thermal ALD of Ru on Ru(10-11) from Ru(dmpd)2, then H2, doses: 10 Pa for 2 s then 100 Pa for 10 s, with 5 s purges, dmpd: 2,4-dimethylpentadienyl | a mean-field microkinetic model on r²SCAN+rVV10//rev-vdW-DF2 (worse than guessing on published processes) (remark: this model missed its lab check; the model has no sink for the precursor's carbon, so any that stays limits growth; no growth of Ru, with solid C favoured; that may be false, as this functional puts deposition too far uphill) | net Ru growth per cycle (100 °C): 0.00 atoms/nm² | net Ru growth per cycle (200 °C): 0.017 atoms/nm²